CuPt2Fe (R-3m, no. 166) was studied in DFT-r2SCAN, where its density of electronic states at εF equals 0.56 per eV per atom. BePa2B10 (Pbam, no. 55) was studied in DFT-r2SCAN, where its density of electronic states at εF equals 0.47 per eV per atom. Al3Ga4Ag (C2/m, no. 12) was studied in DFT-r2SCAN, where its density of electronic states at εF equals 0.33 per eV per atom. Within DFT-r2SCAN, AgPd5Ge (P4/mmm, no. 123) is found to have a density of electronic states at εF of 0.36 per eV per atom.